First-principles data

orthorhombic Pd2Se (space group Pnma) / r2SCAN / formation energy -0.18 eV/atom